crystal & symmetry & case & functional & remark & result & measured \\
\hline
Sc3BiSbTe & P2/m & SL with (m, n) = (1, 1) & PET-OMAD-S (machine-learned potential) & - & volume 25.0 Å³/atom & - \\
ZrNbMo2SiGe & Pm & 1 + 1 superlattice & DFT-LDA & - & calculated band gap 0.00 eV & - \\
intermetallic Ni2MnFe & Pmma & SL with (m, n) = (2, 2) & DFT (PBEsol) & not the ground state & bulk modulus 218 GPa & - \\
FeRuAl2 & P4/mmm & - & DFT (r2SCAN) & - & formation energy -0.47 eV/atom & - \\
Ba2OTe & P4/nmm & - & AM05 & - & calculated band gap 1.77 eV & optical gap = 3.0 eV (approximate value) \\
Zr4Ag & I4/mmm & - & DFT-LDA & doubtful: it includes the strain energy of another functional's geometry & formation energy -0.05 eV/atom & - \\
Fe2C (diiron carbide) & Pnnm & - & hybrid DFT (HSE06) & - & magnetic moment 1.53 μB/atom & Fe2C (ε): saturation moment per atom = 1.15 μB \\
intermetallic MoWPt4Pd4 & P2_1/m & SL with (m, n) = (2, 2) & GAM & doubtful: it includes the strain energy of another functional's geometry & formation energy -0.08 eV/atom & - \\
intermetallic WPt & Pmma & - & r2SCAN-L & - & density of states within about 0.4 eV of the Fermi level 0.593 states/eV per atom & - \\
intermetallic RhPt2AlGa & Cmmm & SL with (m, n) = (1, 1) & DFT (PBEsol) & doubtful: the k-mesh, or the interpolation on it, may be too coarse & density of states within about 0.4 eV of the Fermi level 0.293 states/eV per atom & - \\
MoAs2 (molybdenum diarsenide) & P6_3/mmc & - & DFT (r2SCAN) & - & formation energy -0.20 eV/atom & - \\
CdHgC2N4 & R-3m & SL with (m, n) = (1, 1) & DFT-LDA & doubtful & hole mass (harmonic mean over directions) 0.736 m_e & - \\
BiNbO4 & Cmc21 & - & r2SCAN+rVV10 & - & formation energy -2.38 eV/atom & - \\
CrTi2HfN4 & Cm & - & DFT (PBEsol) & - & density of states within about 0.4 eV of the Fermi level 0.305 states/eV per atom; spin polarisation near the Fermi level -25.38 %; largest spin moment on one atom 1.155 μB & - \\
intermetallic TaPd2Ni & I4/mmm & - & SevenNet-0 (machine-learned potential) & - & elastic constant C44 54.35 GPa; highest zone-centre vibration of the computed cell 185.4 cm⁻¹; Poisson's ratio (Hill average) 0.405 & - \\
intermetallic Ti2CuZn3 & R-3m & - & DFT (r2SCAN) & - & magnetic moment 0.44 μB/atom & - \\